formula; theory; remark; reaction threshold energy from thermochemistry at 0 K [eV]
F-atom loss on electron ionization of gaseous IrF(NH₂) (products: Ir(NH₂)⁺ + F + 2 e⁻); B2GP-PLYP-D3(BJ)//ωB97X-D3(BJ); "not checked against measurements; a ground state's spin is unsure; spin-contaminated"; 12.70